* single Sb adatom at an A step (with a square microfacet) of Hf(0001): transition-state theory on r2SCAN+rVV10 with PBEsol's prefactor (remark: this method missed its lab check on barriers; the program warned about an electronic state; the slab's magnetism may be an artefact; only a scale, as the barrier is under 3 kT) per-path rate constant for adatom hopping on the terrace at 25 °C 1.1e+11 s⁻¹, per-path rate constant for adatom hopping on the terrace at 100 °C 1.8e+11 s⁻¹, per-path rate constant for adatom hopping on the terrace at 250 °C 3.2e+11 s⁻¹, per-path rate constant for adatom hopping on the terrace at 400 °C 4.4e+11 s⁻¹
* a single Sb adatom at a B step (with a triangular microfacet) of Au(111): transition-state theory on r2SCAN+rVV10 (remark: this method missed its lab check on barriers; only a scale, as the barrier is under 3 kT) per-path rate constant for adatom hopping on the terrace at 250 °C 1.3e+11 s⁻¹, per-path rate constant for adatom hopping on the terrace at 400 °C 2.5e+11 s⁻¹
* a single Pd adatom at a close-packed step of Pt(100): transition-state theory on r2SCAN+rVV10 (remark: this method missed its lab check on barriers; the program warned about an electronic state) per-path rate constant for adatom hopping on the terrace at 25 °C 0.011 s⁻¹, per-path rate constant for adatom hopping on the terrace at 100 °C 8.9 s⁻¹, per-path rate constant for adatom hopping on the terrace at 250 °C 17000 s⁻¹, per-path rate constant for adatom hopping on the terrace at 400 °C 1.2e+06 s⁻¹
* a single Ti adatom at a B step (with a triangular microfacet) of Ag(111): transition-state theory on r2SCAN+rVV10 (remark: this method missed its lab check on barriers; the adatom is metastable, as it's lower once it enters or rearranges the surface; only a scale, as the barrier is under 3 kT) per-path rate constant for adatom hopping on the terrace at 25 °C 1.4e+12 s⁻¹, per-path rate constant for adatom hopping on the terrace at 100 °C 1.4e+12 s⁻¹, per-path rate constant for adatom hopping on the terrace at 250 °C 1.5e+12 s⁻¹, per-path rate constant for adatom hopping on the terrace at 400 °C 1.5e+12 s⁻¹